DFT results

Formula & System & Theory & Remark & Result \\
\hline
one chromium atom on free-standing monolayer 1H-WSe$_{2}$ with a vacancy of one tungsten and all its six selenium neighbours & at the relaxed adatom position & r²SCAN+rVV10 & this method missed its lab check & perpendicular distance from the mid-plane of the sheet 0.00 Å \\
single Cs atom on freestanding monolayer h-BN with a tetravacancy (one B and its three nearest neighbours missing) & at the relaxed adatom position & r²SCAN+rVV10 & this method missed its lab check & perpendicular distance from the mid-plane of the sheet 2.43 Å \\
one antimony atom on free-standing monolayer 1H-WS$_{2}$ with a vacancy of one tungsten and all its six sulfur neighbours & at the relaxed adatom position & r²SCAN+rVV10 & this method missed its lab check & perpendicular distance from the mid-plane of the sheet 0.00 Å \\
one Zn atom on free-standing pristine monolayer GaS & at the transition state for passing through & r²SCAN+rVV10 & - & perpendicular distance from the mid-plane of the sheet 0.05 Å; Bader charge of Zn 0.34 e; Hirshfeld spin moment of Zn 0.00 Bohr magnetons; spin moment of the whole cell (N↑ − N↓) 0 Bohr magnetons; shortest Zn–Ga interatomic distance 2.32 Å; shortest Zn–S interatomic distance 2.43 Å \\
single Na atom on suspended pristine single-layer h-BN, 4% biaxial tension applied & at the relaxed adatom position & r²SCAN+rVV10 & this method missed its lab check & perpendicular distance from the mid-plane of the sheet 3.57 Å \\
In (single atom) / free-standing pristine 1L GaS & at the relaxed adatom position & r²SCAN+rVV10 & this method missed its lab check & perpendicular distance from the mid-plane of the sheet 4.50 Å \\
Pt (single atom) / free-standing pristine 1L InSe & at the transition state for crossing the sheet & r²SCAN+rVV10 & - & perpendicular distance from the mid-plane of the sheet 1.44 Å; Bader charge of Pt -0.52 e; Hirshfeld spin moment of Pt 0.00 Bohr magnetons; spin moment of the whole cell (N↑ − N↓) 0 Bohr magnetons; shortest Pt–In interatomic distance 2.55 Å; shortest Pt–Se interatomic distance 2.56 Å \\
single Ru atom on freestanding pristine monolayer NbS$_{2}$ in the 1H phase & at the relaxed adatom position & rev-vdW-DF2 & the same calculation in r2SCAN+rVV10 missed its lab check & perpendicular distance from the mid-plane of the sheet 1.80 Å \\
Mn single atom on free-standing 1L h-BN with a four-atom vacancy cluster (one N plus three neighbours) whose 6 rim atoms are substituted by O & at the relaxed adatom position & r²SCAN+rVV10 & this method missed its lab check & perpendicular distance from the mid-plane of the sheet 2.24 Å \\
single Al atom on S-deficient freestanding monolayer 1T-ZrS$_{2}$, with a closest pair of S atoms removed from the top and bottom surfaces & at the transition state for crossing the sheet & r²SCAN+rVV10 & - & perpendicular distance from the mid-plane of the sheet 0.00 Å; Bader charge of Al 0.28 e; shortest Al–Zr interatomic distance 2.66 Å; ΔE$_{def}$(sheet) 1.41 eV \\
single Au atom on freestanding monolayer h-BN with a divacancy & at the relaxed adatom position & r²SCAN+rVV10 & this method missed its lab check & perpendicular distance from the mid-plane of the sheet 0.52 Å \\
single gallium adatom on suspended monolayer PtS$_{2}$ (1T polytype) without defects & at the transition state for crossing the sheet & r²SCAN+rVV10 & - & perpendicular distance from the mid-plane of the sheet 0.41 Å; Bader charge of Ga 1.25 e; Hirshfeld spin moment of Ga 0.02 Bohr magnetons; spin moment of the whole cell (N↑ − N↓) 1 Bohr magnetons; shortest Ga–S interatomic distance 2.29 Å; shortest Ga–Pt interatomic distance 2.29 Å \\
one rhodium atom on an unsupported 1H-NbS$_{2}$ monolayer with a pair of sulfur vacancies stacked directly above one another in the two faces & at the transition state for crossing the sheet & rev-vdW-DF2 & - & perpendicular distance from the mid-plane of the sheet 0.00 Å; Bader charge of Rh -0.76 e; Hirshfeld spin moment of Rh 0.00 Bohr magnetons; spin moment of the whole cell (N↑ − N↓) 0 Bohr magnetons; shortest Rh–Nb interatomic distance 2.36 Å; ΔE$_{def}$(sheet) 0.82 eV \\
one Sb atom on suspended single-layer 1H-MoS$_{2}$ with two adjacent S2 double vacancies, each an empty column & at the transition state for crossing the sheet & r²SCAN+rVV10 & - & perpendicular distance from the mid-plane of the sheet 0.00 Å; Bader charge of Sb -0.25 e; Hirshfeld spin moment of Sb 0.02 Bohr magnetons; spin moment of the whole cell (N↑ − N↓) 1 Bohr magnetons; shortest Sb–Mo interatomic distance 2.49 Å; ΔE$_{def}$(sheet) 4.01 eV \\
one K atom on free-standing monolayer 1H-MoS2 with three empty S columns about one ring & at the transition state for passing through & r²SCAN+rVV10 & - & perpendicular distance from the mid-plane of the sheet 0.00 Å; Bader charge of K 0.57 e; Hirshfeld spin moment of K 0.01 Bohr magnetons; spin moment of the whole cell (N↑ − N↓) 1 Bohr magnetons; shortest K–Mo interatomic distance 2.37 Å; ΔE$_{def}$(sheet) 2.34 eV \\
single Bi atom on free-standing monolayer 1H-TaS$_{2}$ with a single Ta vacancy & at the transition state for crossing the sheet & rev-vdW-DF2 & - & perpendicular distance from the mid-plane of the sheet 1.47 Å; Bader charge of Bi 1.14 e; Hirshfeld spin moment of Bi 0.00 Bohr magnetons; spin moment of the whole cell (N↑ − N↓) 0 Bohr magnetons; shortest Bi–S interatomic distance 2.57 Å; ΔE$_{def}$(sheet) 1.77 eV \\
single Co atom on S-deficient freestanding monolayer 1T-SnS$_{2}$, with a closest pair of S atoms removed from the top and bottom surfaces & at the transition state for crossing the sheet & r²SCAN+rVV10 & - & perpendicular distance from the mid-plane of the sheet 0.01 Å; Bader charge of Co 0.19 e; Hirshfeld spin moment of Co 1.38 Bohr magnetons; spin moment of the whole cell (N↑ − N↓) 1 Bohr magnetons; shortest Co–S interatomic distance 2.21 Å; shortest Co–Sn interatomic distance 2.40 Å \\
single iron adatom on suspended monolayer PtS$_{2}$ (1T polytype) without defects & at the relaxed adatom position & r²SCAN+rVV10 & this method missed its lab check & perpendicular distance from the mid-plane of the sheet 2.17 Å \\
one K atom on suspended graphene with a V2 defect whose 4 dangling-bond atoms are exchanged alternately for N and O & at the relaxed adatom position & r²SCAN+rVV10 & this method missed its lab check & perpendicular distance from the mid-plane of the sheet 1.86 Å \\
Li (single atom) / free-standing pristine 1L InSe & at the relaxed adatom position & r²SCAN+rVV10 & this method missed its lab check & perpendicular distance from the mid-plane of the sheet 3.89 Å \\
single Cs atom on freestanding pristine monolayer MoTe$_{2}$ in the 1H phase & at the relaxed adatom position & r²SCAN+rVV10 & this method missed its lab check & perpendicular distance from the mid-plane of the sheet 4.90 Å \\
one Ta atom adsorbed on free-standing monolayer h-BN with a six-atom (one-ring) hole whose 6 rim atoms are each capped by one H & at the transition state for crossing the sheet & r²SCAN+rVV10 & - & perpendicular distance from the mid-plane of the sheet 1.06 Å; Bader charge of Ta 0.76 e; Hirshfeld spin moment of Ta 2.47 Bohr magnetons; spin moment of the whole cell (N↑ − N↓) 3 Bohr magnetons; shortest Ta–H interatomic distance 1.80 Å; shortest Ta–B interatomic distance 2.21 Å \\
single Zr atom on unsupported graphene with a six-carbon hole (one ring) functionalized with H, one per rim atom on all 6 rim atoms & at the transition state for crossing the sheet & r²SCAN+rVV10 & - & perpendicular distance from the mid-plane of the sheet 0.81 Å; Bader charge of Zr 1.26 e; Hirshfeld spin moment of Zr 1.40 Bohr magnetons; spin moment of the whole cell (N↑ − N↓) 2 Bohr magnetons; shortest Zr–H interatomic distance 2.08 Å; shortest Zr–C interatomic distance 2.25 Å \\
one B atom on free-standing monolayer h-BN with a divacancy & at the top of the permeation barrier & r²SCAN+rVV10 & changing places with one of the sheet's atoms may be far easier & perpendicular distance to the sheet mid-plane 0.24 Å; Bader charge on B 1.55 e; magnetic moment in the PAW sphere of B 0.15 μB; minimum B(guest)–N(sheet) distance 1.44 Å; maximum atomic displacement in the sheet 0.38 Å; energy cost of deforming the sheet 1.10 eV \\
Ga adatom on free-standing 1H-MoS$_{2}$ monolayer with a θ = 21.8° 5-7 tilt GB featuring Mo-Mo bonds & at the transition state for crossing the sheet & r²SCAN+rVV10 & - & perpendicular distance from the mid-plane of the sheet 1.92 Å; Bader charge of Ga 0.67 e; Hirshfeld spin moment of Ga 0.26 Bohr magnetons; spin moment of the whole cell (N↑ − N↓) 1 Bohr magnetons; shortest Ga–S interatomic distance 2.30 Å; shortest Ga–Mo interatomic distance 2.66 Å \\
single Hf adatom on suspended graphene with a Stone–Wales (55-77) defect & at the relaxed adatom position & r²SCAN+rVV10 & this method missed its lab check & perpendicular distance from the mid-plane of the sheet 1.57 Å \\
lone rhodium (Rh) atom on free-standing monolayer h-BN with an isolated B vacancy, lattice stretched 6% in both in-plane directions & at the relaxed adatom position & r²SCAN+rVV10 & this method missed its lab check & perpendicular distance from the mid-plane of the sheet 0.79 Å \\
single Mo atom on freestanding pristine monolayer TaS$_{2}$ in the 1H phase & at the relaxed adatom position & rev-vdW-DF2 & the same calculation in r2SCAN+rVV10 missed its lab check & perpendicular distance from the mid-plane of the sheet 2.07 Å \\
one Sn atom on suspended single-layer 1H-MoS$_{2}$ with two adjacent S2 double vacancies, each an empty column & at the transition state for crossing the sheet & r²SCAN+rVV10 & - & perpendicular distance from the mid-plane of the sheet 0.04 Å; Bader charge of Sn 0.01 e; Hirshfeld spin moment of Sn 0.00 Bohr magnetons; spin moment of the whole cell (N↑ − N↓) 0 Bohr magnetons; shortest Sn–Mo interatomic distance 2.51 Å; ΔE$_{def}$(sheet) 3.98 eV \\
single Ru atom on freestanding pristine monolayer MoSe$_{2}$ in the 1H phase & at the relaxed adatom position & r²SCAN+rVV10 & this method missed its lab check & perpendicular distance from the mid-plane of the sheet 2.77 Å \\
single Ga atom on freestanding monolayer h-BN with a divacancy & at the relaxed adatom position & r²SCAN+rVV10 & this method missed its lab check & perpendicular distance from the mid-plane of the sheet 0.01 Å \\
one Mo atom adsorbed on 6% biaxially tensile-strained free-standing pristine monolayer 1H-WSe$_{2}$ & at the global energy minimum & r²SCAN+rVV10 & - & perpendicular distance from the mid-plane of the sheet 0.00 Å; Bader charge of Mo 0.87 e; Hirshfeld spin moment of Mo 0.00 Bohr magnetons; spin moment of the whole cell (N↑ − N↓) 0 Bohr magnetons; shortest Mo–Se interatomic distance 2.56 Å; shortest Mo–W interatomic distance 2.62 Å \\